{"formula": "TaVC2", "sg": "P63mc", "case": "pressurized to 5 GPa", "xc": "PET-OMAD-S (machine-learned potential)", "volume [Å³/atom]": 12}
{"formula": "V5O12", "sg": "C2", "case": "in the Nb5O12 lattice", "xc": "GGA-PBE", "density of states within about 0.4 eV of the Fermi level [states/eV per atom]": 0.222, "spin polarisation near the Fermi level [%]": 75.92, "largest spin moment on one atom [μB]": 0.526}